formula, space group, system, method, remark, result
silicon carbide, P6₃mc, "slip by 1/3[-12-10] on (10-10), slip plane in the smaller of the interplanar spacings, 0.89 Å", HSE06 on r2SCAN geometries, not checked against measurements, "unstable stacking-fault energy, relaxed only along the normal 4743 mJ/m²"
platinum silicide, Pnma, "slip by [100] on (010), cut between planes with d = 1.80 Å, axes chosen so that c > a > b", RPBE on r2SCAN geometries, not checked against measurements, "unstable stacking-fault energy, relaxed only along the normal 1569 mJ/m²"
gallium nitride, P6₃mc, "slip by 1/3[-12-10] on (10-10), interlayer distance across the slip plane: 1.84 Å", HSE06 on r2SCAN geometries, not checked against measurements, "unstable stacking-fault energy, relaxed only along the normal 2599 mJ/m²"
Si, P63/mmc, "slip by 1/3[2-1-10] on (0001), in the shuffle set", HSE06 on r2SCAN geometries, not checked against measurements, "unstable stacking-fault energy, relaxed only along the normal 2113 mJ/m²"
CoSi, P213, "slip by [100] on (001), between atomic planes 1.28 Å apart", LDA on r2SCAN geometries, not checked against measurements, "unstable stacking-fault energy, relaxed only along the normal 2454 mJ/m²"
gold, Fm3̄m, slip by 1/2[110] on (001), DFT-r2SCAN, not checked against measurements, "unstable stacking-fault energy, relaxed only along the normal 249 mJ/m²; normalised shear displacement at the peak of the γ-line, out-of-plane relaxation only 0.5; peak restoring shear stress from the GSFE curve, normal-only relaxation 3.34 GPa"
cobalt disilicide, Fm3̄m, "slip by [100] on (001), interplanar spacing at the slip plane 1.37 Å, 3% tensile strain normal to the slip plane, work against the constant normal stress included", LDA on r2SCAN geometries, not checked against measurements, "unstable stacking-fault energy, relaxed only along the normal 1816 mJ/m²"
zinc sulfide, F4̄3m, "slip by 1/6[11-2] on (111), glide set", HSE06 on r2SCAN geometries, not checked against measurements, "unstable stacking-fault energy, relaxed only along the normal 769 mJ/m²; γ-surface energy at the full slip vector, atoms relaxed only perpendicular to the slip plane 4.8 mJ/m²"
niobium disilicide, P6₂22, "slip by [0001] on (01-10), interlayer distance across the slip plane: 0.66 Å", LDA on r2SCAN geometries, not checked against measurements, "unstable stacking-fault energy, relaxed only along the normal 3263 mJ/m²"
nickel disilicide, Fm3̄m, "slip by [100] on (001), interplanar spacing at the slip plane 1.31 Å, 2% biaxial tensile strain in the slip plane", PBEsol on r2SCAN geometries, not checked against measurements, "γ_usf, relaxed parallel as well as perpendicular to the slip plane 1367 mJ/m²"
Ti, P63/mmc, "slip by 1/3[-12-10] on (10-10), under 2% tensile biaxial strain in the plane", LDA on r2SCAN geometries, not checked against measurements, "γ_usf, relaxed parallel as well as perpendicular to the slip plane 325 mJ/m²"
yttrium, P6₃/mmc, slip by 1/3[2-1-10] on (0001), PBEsol on r2SCAN geometries, not checked against measurements, "γ_usf, relaxed parallel as well as perpendicular to the slip plane 169 mJ/m²"
titanium aluminide, P4/mmm, slip by 1/2[10-1] on (111), DFT-r2SCAN, "not checked against measurements; a lower, probably false magnetic state was set aside", "γ_usf, relaxed parallel as well as perpendicular to the slip plane 829 mJ/m²; u_max/u_slip on the γ-line, relaxed both normal to the plane and sideways 0.9"
C, Fd-3m, "slip by 1/6[11-2] on (111), in the glide set, beside an intrinsic fault, as in twinning", HSE06 on r2SCAN geometries, not checked against measurements, "γ_usf above the defect-free crystal, relaxed only along the plane normal 6432 mJ/m²; generalized stacking fault energy (GSFE) at the end of the slip path, referenced to the perfect crystal, relaxed only normal to the fault plane 274 mJ/m²"
scandium trialuminide, Pm3̄m, "slip by 1/6[11-2] on (111), 2.38 Å between the planes across the cut, both in-plane directions shortened by 2%", DFT-r2SCAN, not checked against measurements, "unstable stacking-fault energy, relaxed only along the normal 622 mJ/m²; normalised shear displacement at the peak of the γ-line, out-of-plane relaxation only 0.73; peak restoring shear stress from the GSFE curve, normal-only relaxation 8.20 GPa; γ-surface energy at the full slip vector, atoms relaxed only perpendicular to the slip plane 569 mJ/m²"
IrAl, Pm3̄m, "slip by [001] on (110), in-plane biaxial strain of −2% (negative = compressive)", LDA on r2SCAN geometries, not checked against measurements; the true top may lie between two points, "γ_usf, relaxed parallel as well as perpendicular to the slip plane 692 mJ/m²"
cobalt aluminide, Pm3̄m, slip by 1/2[11-1] on (112), RPBE on r2SCAN geometries, not checked against measurements, "unstable stacking-fault energy, relaxed only along the normal 1281 mJ/m²; γ-surface energy at the full slip vector, atoms relaxed only perpendicular to the slip plane 1348 mJ/m²"
NiAl, Pm-3m, slip by 1/2[11-1] on (112), PBEsol on r2SCAN geometries, not checked against measurements, "unstable stacking-fault energy, relaxed only along the normal 921 mJ/m²; γ-surface energy at the full slip vector, atoms relaxed only perpendicular to the slip plane 956 mJ/m²"
palladium, Fm3̄m, slip by 1/2[1-10] on (110), DFT-r2SCAN, not checked against measurements, "unstable stacking-fault energy, relaxed only along the normal 601 mJ/m²; normalised shear displacement at the peak of the γ-line, out-of-plane relaxation only 0.5; peak restoring shear stress from the GSFE curve, normal-only relaxation 7.66 GPa"
CdS, P63mc, "slip by 1/3[2-1-10] on (0001), in the shuffle set", DFT-r2SCAN, not checked against measurements, "unstable stacking-fault energy, relaxed only along the normal 560 mJ/m²; normalised shear displacement at the peak of the γ-line, out-of-plane relaxation only 0.5; peak restoring shear stress from the GSFE curve, normal-only relaxation 4.55 GPa"
magnesium oxide, Fm3̄m, "slip by 1/2[1-10] on (110), in-plane biaxial strain of +2% (positive = tensile)", LDA on r2SCAN geometries, not checked against measurements, "unstable stacking-fault energy, relaxed only along the normal 1000 mJ/m²"
indium antimonide, F4̄3m, "slip by 1/2[1-10] on (111), shuffle-set slip, ε_zz = +3% (z along the slip-plane normal), with the work term for the corresponding constant stress", PBEsol on r2SCAN geometries, not checked against measurements, "γ_usf, relaxed parallel as well as perpendicular to the slip plane 585 mJ/m²"
lead telluride, Fm3̄m, slip by 1/6[-1-12] on (111), PBEsol on r2SCAN geometries, "not checked against measurements; the crystal is soft or unstable, so it depends on the cell's height", "unstable stacking-fault energy, relaxed only along the normal 322 mJ/m²; γ-surface energy at the full slip vector, atoms relaxed only perpendicular to the slip plane 296 mJ/m²"
ruthenium, Fm3̄m, slip by 1/6[11-2] on (111), PBEsol on r2SCAN geometries, not checked against measurements, "unstable stacking-fault energy, relaxed only along the normal 596 mJ/m²; γ-surface energy at the full slip vector, atoms relaxed only perpendicular to the slip plane -585 mJ/m²"
TiSi2, Cmcm, "slip by [10-1] on (010), between atomic planes 1.58 Å apart, axes a < c < b", PBEsol on r2SCAN geometries, not checked against measurements, "unstable stacking-fault energy, relaxed only along the normal 1835 mJ/m²"
Sc, P63/mmc, slip by 1/3[1-100] on (0001), LDA on r2SCAN geometries, not checked against measurements, "unstable stacking-fault energy, relaxed only along the normal 229 mJ/m²; γ-surface energy at the full slip vector, atoms relaxed only perpendicular to the slip plane 147 mJ/m²"
cadmium selenide, P6₃mc, "slip by 1/3[-1-123] on (11-22), interlayer distance across the slip plane: 1.39 Å", LDA on r2SCAN geometries, not checked against measurements, "unstable stacking-fault energy, relaxed only along the normal 964 mJ/m²"
tin dioxide, P4₂/mnm, "slip by [10-1] on (101), interlayer distance across the slip plane: 1.03 Å", DFT-r2SCAN, not checked against measurements, "γ_usf, relaxed parallel as well as perpendicular to the slip plane 3163 mJ/m²; u_max/u_slip on the γ-line, relaxed both normal to the plane and sideways 0.31"
aluminum phosphide, F4̄3m, "slip by 1/2[1-10] on (111), glide set", DFT-r2SCAN, not checked against measurements, "γ_usf, relaxed parallel as well as perpendicular to the slip plane 1472 mJ/m²; u_max/u_slip on the γ-line, relaxed both normal to the plane and sideways 0.25"
CuBe, Pm-3m, slip by 1/2[1-11] on (110), RPBE on r2SCAN geometries, not checked against measurements, "unstable stacking-fault energy, relaxed only along the normal 672 mJ/m²; γ-surface energy at the full slip vector, atoms relaxed only perpendicular to the slip plane 289 mJ/m²"
hafnium, P6₃/mmc, slip by 1/3[2-1-10] on (0001), LDA on r2SCAN geometries, not checked against measurements, "unstable stacking-fault energy, relaxed only along the normal 596 mJ/m²"
gallium arsenide, F4̄3m, "slip by 1/6[11-2] on (111), glide set, p-type, free carriers 2×10²⁰ /cm³", LDA on r2SCAN geometries, not checked against measurements, "unstable stacking-fault energy, relaxed only along the normal 1290 mJ/m²; γ-surface energy at the full slip vector, atoms relaxed only perpendicular to the slip plane 50.3 mJ/m²"